DFT results

H diffusion along the Σ7 (321)[-111] symmetric tilt grain boundary in bcc Mo by RPBE (remark: the same calculation in r2SCAN missed its lab check) -> activation energy including any defect formation (along [-111]) 0.17 eV, activation energy including any defect formation (along [1-45]) 0.94 eV, activation energy in the easiest direction minus the bulk's 0.01 eV, activation energy in the easiest direction minus the bulk's, plus the segregation energy -0.75 eV
W diffusion along the Σ7 (0001) twist grain boundary in hcp Ru by r2SCAN (remark: this method missed its lab check) -> activation energy including any defect formation (along [3-1-20]) 3.47 eV, activation energy including any defect formation (along [-15-40]) 3.47 eV, activation energy in the easiest direction minus the bulk's -1.79 eV, activation energy in the easiest direction minus the bulk's, plus the segregation energy -1.93 eV